La2CoGaSb in #123 | MACE-MPA-0 (machine-learned potential) | c44 27.22 GPa | Poisson's ratio (Voigt–Reuss–Hill average) 0.305 | longitudinal sound speed in the polycrystalline material 3.600 km s⁻¹ | polycrystalline transverse sound velocity 1.908 km s⁻¹ | θD from elastic constants 213.3 K